Crystal; Symmetry; Case; Functional; Remark; Result
β-Si3N4; -; Ta_Si center, defects of charge +1 at 1×10²⁰ cm⁻³, no scattering by free electrons or holes, mean over crystal directions; HSE06 (partly with r2SCAN force constants) + T-matrix and Boltzmann transport; "the same calculation in r2SCAN missed its lab check on dopants that give free carriers; the defect's scattering is probably a little low; this method makes the pure crystal's conductivity far too high; a defect's relative effect may be much too large"; relative decrease in lattice thermal conductivity κL at room temperature 71 %
gaseous GeCl3(OSiMe3)⁺; -; doublet, cation of: trichloro(trimethylsiloxy)germane; ωB97X-D3(BJ); -; max. bond angle Cl-Ge-O 107 °
low-cristobalite SiO2 (101) facet terminated by single silanols at 4.9/nm²; -; "Hf atom (in C7H12HfNS; bonded to N, 5 C and S, and to O of the surface) of the adsorbed product of the step O-Hf(C5H5)(NMe2)2* + H2S → O-Hf(C5H5)(NMe2)(SH)* + HNMe2 (earlier: HfCp(NMe2)3 binds at O-H and loses NMe2 as HNMe2), surface coverage 0.61 nm⁻²"; PBEsol ΔSCF on r2SCAN+rVV10 geometries; "not checked against measurements; the product may have lower forms; less sure for a transition metal in a compound"; Hf 4f7/2 XPS chemical shift relative to hafnium bonded to 3 N and 5 C in gaseous cyclopentadienyl tris(dimethylamino)hafnium 1.20 eV
HF-adsorbed a-Al2O3 (2.7 HF/nm², initially bare surface); -; removal of one surface atom as AlF3(g), cell area 1.11 nm²; RPBE//r2SCAN+rVV10; "not checked against measurements; a rebuilt layer, which a real surface needn't reach; an upper bound; one patch of a glass that a learned potential made"; minimum removal energy over the sites sampled, any ligands coming from the surface 4.05 eV
gas-phase reaction SiCl3(CH2CH2CH3) + Si(OCH3)(OSiH3)3 → Si(OSiH3)3(OSiCl2(CH2CH2CH3)) + CH3Cl; -; "second reactant: a molecular model of a methoxy group; surface modeled: silica"; PBE0-D3(BJ)//ωB97X-D3(BJ); not checked against measurements; ΔH‡(298 K) relative to separated reactants on the singlet surface 227.5 kJ/mol
Cu; Fm-3m; Cu-site Pb at the (111) ISF; RPBE on r2SCAN geometries; not checked against measurements; E_seg at the site nearest the fault plane, negative for binding -0.074 eV
Si(100)-(2×1) surface with one NH2 and one H per dimer (all NH2 on the same side of the dimer row); -; etch step (*Si)2(*SiH)Si(NH2) + HF(g) + HF(g) → (*Si)2(*SiH)SiF + HF(g) + NH3(g) (HF replacing NH2, with a second HF as the proton's relay), in-plane cell area of 1.18 nm²; r2SCAN+rVV10; -; change in outward dipole moment per cell after the reaction step and removal of any gaseous product, relative to the surface before the step -0.10 e Å
Si DB backed by three Si atoms near the Si(001)/Al2O3 interface; -; interface 1 (Al2O3 on the upper Si(001) face), 0.9 Å into the Si; TASK; "one site in one model; the same calculation in HSE06 failed its lab check"; effective U for charge state 0 0.62 eV
freestanding (001)-oriented monoclinic HfO2 (P21/c) thin film with a thickness of 4 cation layers; -; before adsorption; LDA on r2SCAN+rVV10 geometries; not checked against measurements; "surface energy γ (mean of both faces) 1.96 J m-2; total energy relative to the bulk m-phase (P21/c) 808.1 meV per cation; size of the vacuum-level shift from one face to the other 0.00 eV"
bare Mo(110) surface; -; "surface Mo atom (bonded to 10 Mo, and to Cl and Ta of the adsorbate; 0.1 Å above the adsorbate-free surface's top heavy atom; one of 4 alike) beside reacted TaCl5 (split into Cl3Ta (on Mo) and 2 × Cl (on Mo)), surface coverage 0.89 nm⁻²"; PBEsol ΔSCF on r2SCAN+rVV10 geometries; "its lab check passed, but had no case like this; other products may be lower"; "Mo 3d5/2 core-level binding energy (CLBE, Fermi-level reference, aligned to one measured peak) 227.76 eV; Mo 3d5/2 core-level shift with respect to the substrate line -0.14 eV"
non-crystalline InGaZnO4; -; "O atom (neighbours Ga at 1.90 Å (which has 5 O), In at 2.09 Å (6 O), In at 2.10 Å (5 O); 2.55 Å from the defect) at an O vacancy (charge +2; the missing O was bonded to 2 In and 1 Zn; nearest metals Zn at 2.1 Å, In at 2.2 Å, In at 2.4 Å, Ga at 3.1 Å and Ga at 3.4 Å), broadened by 1 eV, energy scale aligned to the experimental peak of ZnO"; r2SCAN with half a core hole; "such values missed their lab check; a learned potential made the glass"; "O K-edge absorption threshold (taken at a cross-section of 0.25 Mb) 531.39 eV; O K-edge XAS centroid (528–548 eV) 538.49 eV; 1st peak energy in O K-XANES (of 3 peaks) 533.0 eV; photon energy of O K-edge absorption peak 2 of 3 537.4 eV; position of the 3rd of 3 oxygen K-edge X-ray absorption peaks 539.7 eV"
gas-phase reaction ZrCl3 → ZrCl2 + Cl; -; -; ωB97M-V//PBE0-D3(BJ); "not checked against measurements; a ground state's spin is unsure"; "bond-breaking enthalpy at 298 K 513.1 kJ/mol; Gibbs energy change on reaction at 298 K and 1 bar 473 kJ/mol; Gibbs energy change on reaction at 500 K and 1 bar 445 kJ/mol; Gibbs energy change on reaction at 700 K and 1 bar 417 kJ/mol"
SiH4/Ta(110), clean surface; -; coverage 0.81 per nm², reacted: split into SiH (on Ta) and 3 × H (on Ta), 3 Si-H bonds opened; r2SCAN+rVV10; -; "shortest bond from adsorbate Si to surface Ta 2.53 Å; shortest bond from adsorbate H to surface Ta 1.99 Å"
Al_3 on TiN(111) whose next N layer is fully replaced by NH; -; lowest-energy geometry found, no chemical reaction with the support; DFT-PBEsol; "the same calculation in r2SCAN+rVV10 missed its lab check; an idealized termination"; "island binding energy per atom with respect to well-separated adatoms (> 0 if bound) -0.23 eV; detachment energy of one atom to an isolated adatom -0.44 eV; excess energy per atom relative to the bulk metal 0.27 eV; average energy per atom needed to remove all atoms of the cluster from the surface to vacuum as free atoms 3.54 eV"
unsupported 5-cation-layer ZrO2 (101) slab cleaved from the tetragonal P42/nmc phase; -; Miller indices refer to a 3.6 × 3.6 × 5.2 Å cell, 1×2 supercell, clean surfaces; r2SCAN+rVV10; not checked against measurements; "average surface M–O_2c bond length 2.07 Å; mean Bader charge qB of μ_2-O at the surface -1.30 e; average surface M–O_3c bond length 2.21 Å; mean Bader charge qB of μ_3-O at the surface -1.35 e; average surface M–O_4c bond length 2.22 Å; mean Bader charge qB of μ_4-O at the surface -1.34 e"
clean Si(001)-2x1, one C in the nearest non-bonded like site of the top layer; -; reaction PH3(g) → PH2* + H* (dissociative adsorption) at the two atoms of one dimer (bare Si and bare Si), surface supercell of 2.36 nm²; r2SCAN+rVV10; -; "difference in zero-point energy between the transition state and the adsorbed state -0.10 eV; zero-point vibrational energy (ZPVE) correction to the TS energy, relative to the separated reactants 0.00 eV; zero-point energy correction to the adsorption energy before reaction 0.10 eV; change in the product's energy relative to the separated reactants on including ZPE 0.06 eV"
Zr2Ni12P7; P-6; r2SCAN structure; PBEsol + Boltzmann transport with a constant relaxation time; "the same calculation in r2SCAN missed its lab check on Hall coefficients for a constant mean free path; the mean Hall coefficient's sign depends on the scattering that is assumed; so anisotropic that a polycrystal's value can lie far from the mean"; "ordinary low-field Hall coefficient RH for B ∥ a at 295 K (negative for electrons) 6.30 ×10⁻¹⁰ m³/C; low-field ordinary RH (295 K, H ∥ c) 1.46 ×10⁻¹⁰ m³/C; ordinary Hall effect (OHE) coefficient averaged over orientations at 295 K (weak field, negative for electrons) 4.69 ×10⁻¹⁰ m³/C"
H interstitial in amorphous In-Ga-Zn-O (In:Ga:Zn = 1:1:2); -; mean across sites; HISS; "a learned potential made the glass; not checked against measurements; some of its traps are shallow in r2SCAN, and may ionise in a larger cell"; "transition level ε(-/+) measured down from the CBM -0.38 eV; thermodynamic transition level ε(+1/-1) measured downwards from the CBM, after any downhill hop in each charge state -0.40 eV"
a free-standing (110) film of 6 cation layers cut from tetragonal (P42/nmc) Hf0.5Zr0.5O2; -; indexed on a 3.6 × 3.6 × 5.2 Å cell, Hf and Zr in alternate planes, with 2 H2O taken up on each face per 26 Å² cell; one-shot HSE06 on r2SCAN+rVV10 orbitals and geometries; "not checked against measurements; it may have no barrier to the lower form; sensitive to the arrangement of H; only metastable; the k-mesh can miss a band edge"; "ionization energy averaged over both surfaces 6.70 eV; mean electron affinity of the two faces 0.58 eV; computed energy gap (counting any surface states) 6.12 eV"
aqueous oxidation of the Si-Si bond of Si(OH)-Si at a corner of a ten-atom cage cut from silicon and capped with H, as on a (111) face (a cluster model of silicon) by peracetic acid; -; 3 additional explicit water molecules, 1 M etchant, stepwise oxidation; PBE0-D3(BJ)/SMD//B3LYP-D4; this method missed its lab check; "ΔGRC relative to isolated reactants (T = 25 °C) 12.3 kJ/mol; relative Gibbs free energy of TS1 (Si-O bond forming and 2 H transfers, 25 °C, separated reactants set to zero) 72.0 kJ/mol; ΔG(INT) vs. separated reactants (adduct, 25 °C) 73.8 kJ/mol; Gibbs energy at 25 °C of the 2nd TS (forming bond Si–O, breaking bonds Si–Si and O–O) minus that of the separated reactants 81.4 kJ/mol; relative free energy of the product complex (PC) at 25 °C, with the sum of the isolated reactants set to zero -462.2 kJ/mol"
the product complex of the gas-phase ligand exchange TiCl4 + Al(C2H5)3 → Ti(C2H5)Cl3 + Al(C2H5)2Cl; -; singlet; r2SCAN-D4//ωB97X-D3(BJ); not checked against measurements; enthalpy change from the free reactants at 298 K -88.8 kJ/mol
the reaction Ru(C6H6)(chd)* → Ru(cyclo[CH2CHCHCHCHCH])(C6H6)* + H* on Ru(0001) precovered with 7.5 H per nm²; -; 1.59 nm² cell, chd: 1,3-cyclohexadiene; harmonic transition-state theory on rev-vdW-DF2; "this method missed its lab check on clean surfaces' barriers; may be too fast, as any rise to the separated fragments isn't counted"; "base-10 logarithm of the forward reaction rate constant in s⁻¹ at 200 °C 1.1; base-10 logarithm of the forward reaction rate constant in s⁻¹ at 300 °C 3.1; base-10 logarithm of the forward reaction rate constant in s⁻¹ at 400 °C 4.6"
surface Lu vacancy on L1_2-Al3Lu(100) with Al/Lu termination; -; ideal bulk truncation, energetically most favorable termination; RPBE; not checked against measurements; 300 °C effective formation energy referred to the bulk crystal at stoichiometry 0.51 eV
antipolar orthorhombic (Pbca) HfO2 with Zr on 50% of the cation sites, with the dopants filling adjacent cation planes in turn, normal to the polar phase's c axis; -; relaxed lattice, Hf16Zr16O64 simulation cell; DFT-r2SCAN; not checked against measurements; ΔE vs. Pca2_1 -13.0 meV per formula unit
CaF2; Fm-3m; (110) surface, fluorite-type structure, 15.4 Å slab, with a stepped cut in a cell of 3.84 × 10.87 Å, for the F atom 1.86 Å below the outermost atom; DFT-r2SCAN; -; "Bader effective charge Q -0.85 e; closest F-Ca contact 2.294 Å"
the gas-phase ion-pair formation e⁻ + SiH(NMe2)3 → SiH(NMe2)2⁺ + NMe2⁻ + e⁻; -; -; B2GP-PLYP-D3(BJ)//ωB97X-D3(BJ); not checked against measurements; thermochemical threshold Eth(0 K) 8.98 eV
bare AlN(10-10); -; band of the C-H stretch of CH3 bonded to Al and Si (one mode per cell) at the reacting site after the step SiMe3(NMe2) → SiMe3* + NMe2*, 0.9 nm² cell; r2SCAN+rVV10; the product may have lower forms; "d_avg of the bonds involved in the stretching mode 1.096 Å; longitudinal interatomic force constant (Cartesian IFC) of the bond 30.1 eV/Å²"
second intermediate in the aqueous cleavage of the Si-C bond of SiF3-CH3 (a cluster model of a low-k organosilicate) by F⁻ with NH4⁺; -; "3 further explicit waters, etchant at 1 mol/L, its parts already together, associative path; at this point: adduct"; B3LYP-D4/C-PCM; -; "interatomic distance r(Si-C) for the bond to the departing group 1.899 Å; d(Si–O) of the new bond 2.054 Å; angle of the new bond relative to the bond to the leaving group 89 °"
the aqueous equilibrium [Zn(C2H3O2)(H2O)5]⁺ + C2H3O2⁻ ⇌ [Zn(C2H3O2)2(H2O)4] + H2O; -; ligand, in any protonation state: acetate; ωB97M-V/C-PCM//B3LYP-D4 with no outer waters; the same calculation in ωB97M-V/SMD missed its lab check; decadic logarithm of the complexation constant at 25 °C 9.3
P at the Σ11 (113)[1-10] symmetric tilt grain boundary in fcc Ir; -; substituting for Ir, 8.16 solute atoms per nm²; r2SCAN + Landauer transport; "this method missed its lab check on pure metals' clean boundaries; the solute changed the boundary's structure; may not be converged"; "additional specific resistance due to the solute 0.374 fΩ m²; specific resistance 0.658 fΩ m²; average electron reflection coefficient 57.3 %; conductance per area from the Landauer formula 0.8709 ×10¹⁵ S/m²"
the gas-phase dissociative electron attachment e⁻ + SiFClBr2 → SiFBr2⁻ + Cl; -; -; r2SCAN-D4//ωB97X-D3(BJ); not checked against measurements; thermochemical threshold Eth(0 K) 1.80 eV
the reaction Zn(C2H5)(acac)* → Zn(acac)* + C2H5* on Rh(111); -; acac: acetylacetonate; harmonic transition-state theory on RPBE//rev-vdW-DF2; the reactant is unbound in this method, so this means little; "base-10 logarithm of the forward reaction rate constant in s⁻¹ at 200 °C 12.6; base-10 logarithm of the forward reaction rate constant in s⁻¹ at 300 °C 12.6; base-10 logarithm of the forward reaction rate constant in s⁻¹ at 400 °C 12.6"